formula; space group; method; σ_abs at the first O K-edge XAS peak (BSE) [Mb]
arsenous acid; R3c; the Bethe-Salpeter equation for an X-ray absorption spectrum (on r2SCAN's bands); 2.219
ice XI (water); -; the Bethe-Salpeter equation for an X-ray absorption spectrum (on r2SCAN's bands); 2.093
ClO3F; R3m; the Bethe-Salpeter equation for an X-ray absorption spectrum (on r2SCAN's bands); 2.650